First-principles data

We ran r2SCAN+U on monoclinic Mn1 O6 Pb2 Te1 in C2/m and found that its density is 8.63 g/cm³ and its energy above competing phases is 9 meV/atom. Experiment gives Mn1 O6 Pb2 Te1 (cubic, Fm-3m) a density of 8.643 g/cm³ (single crystal, X-ray density).

We ran r2SCAN on Nb2BS MAX phase and found that its density is 6.68 g/cm³, its energy above competing phases is -12 meV/atom, its cohesive energy is 6.52 eV/atom and its states at Fermi level is 0.32 per eV per atom.

When tetragonal Cu1 In1 S4 Sn1 in P4_322 is calculated with r2SCAN+rVV10, the density is 4.91 g/cm³, the energy above competing phases is -29 meV/atom and the cohesive energy is 3.84 eV/atom. In experiments on Cu1 In1 S4 Sn1 (cubic, Fd-3m), the density is 4.906 g/cm³ (calculated from X-ray cell).

When zincblende InSb (without spin polarization) is calculated with r2SCAN+rVV10, the density is 5.67 g/cm³ and the cohesive energy is 2.92 eV/atom. As measured, InSb (F-43m) has a density of 5.76 g/cm³ (solid at its melting point) and a cohesive energy of 523 kJ/mol (298 K, enthalpy of atomization at 25 C).

We ran r2SCAN on orthorhombic Cu1 Gd2 Rb1 Se4 in Cmcm and found that its density is 6.00 g/cm³, its energy above competing phases is -31 meV/atom and its cohesive energy is 4.59 eV/atom.

We ran r2SCAN on hexagonal Hf2 Mn3 Si1 in P6_3/mmc and found that its density is 10.11 g/cm³, its energy above competing phases is 49 meV/atom, its cohesive energy is 4.92 eV/atom and its states at Fermi level is 0.65 per eV per atom.

When hexagonal Ga2 In1 Pd3 in P6/mmm is calculated with r2SCAN, the density is 8.78 g/cm³, the energy above competing phases is 64 meV/atom, the cohesive energy is 3.95 eV/atom and the states at Fermi level is 0.47 per eV per atom.

We ran r2SCAN+U on orthorhombic Fe1 Na1 O2 in Pna2_1 and found that its density is 3.39 g/cm³. In experiments on it, the density is 3.36 g/cm³ (β, orthorhombic, calculated from X-ray cell).